When a substitutionally disordered alloy of V3Ge0.25Ga0.75 (Pm-3n, no. 223) is calculated with r²SCAN, the average V–Ge bond length is 2.68 Å and the average V–Ga bond length is 2.69 Å.
When a substitutionally disordered alloy of V3Ge0.5As0.5 (Pm-3n, no. 223) is calculated with r²SCAN, the average V–Ge bond length is 2.64 Å and the average V–As bond length is 2.64 Å.
When a random alloy of Zn0.25Mg0.75V2O4 (I41/a) is calculated with r2SCAN+U, the average Zn–O bond length is 1.97 Å and the average Mg–O bond length is 1.97 Å.
When a substitutionally disordered alloy of Hf(S1−xSex)2 (x = 0.2595) (P-3m1, no. 164) is calculated with r2SCAN+rVV10, the average Hf–S bond length is 2.54 Å and the average Hf–Se bond length is 2.67 Å.